We ran r²SCAN+rVV10 on cubic Cs2PbHgBr6 in Fm-3m, no. 225 and found that its magnetic moment is 0.00 μB per atom. When orthorhombic GeF2 in P212121, no. 19 is calculated with DD-r²SCANH with spin-orbit coupling, the DD-r2SCANH minimum direct gap minus fundamental gap is 0.41 eV.